Calculations on Ba2Ge5Si3O18 in P-6 with r2SCAN, harmonic yield a minimum optical phonon frequency at q = 0 (r2SCAN, imaginary given as negative) of 63 cm-1, a highest Γ-point phonon frequency without LO-TO splitting (r2SCAN) of 1088 cm-1, a lowest r2SCAN phonon frequency at zone-boundary points q = G/2 (negative if imaginary) of -28 cm-1, a phonon ω_min (r2SCAN, negative if imaginary, else 0) of -28 cm-1 and a highest r2SCAN phonon frequency of 1133 cm-1.

Calculations on MgBeS2 in I-42d with r2SCAN, harmonic yield a minimum optical phonon frequency at q = 0 (r2SCAN, imaginary given as negative) of 156 cm-1, a highest Γ-point phonon frequency without LO-TO splitting (r2SCAN) of 538 cm-1, a lowest r2SCAN phonon frequency at zone-boundary points q = G/2 (negative if imaginary) of 104 cm-1, a phonon ω_min (r2SCAN, negative if imaginary, else 0) of 0 cm-1, a highest r2SCAN phonon frequency of 590 cm-1 and a mean phonon wavenumber at the r²SCAN level of 316 cm-1.